Calculated properties

Compound	Case	Functional	Result
gaseous GeCp(OH)	name: (cyclopentadienyl)(hydroxo)germanium	ωB97X-D3(BJ)	E<sub>ZPE</sub> 2.657 eV
gaseous MoCl(CO)3⁺	triplet, cation of: tricarbonylchloromolybdenum	ωB97X-D3(BJ)	E<sub>ZPE</sub> 0.685 eV; minimum harmonic frequency ω<sub>min</sub> 50 cm⁻¹; highest harmonic frequency 2287 cm⁻¹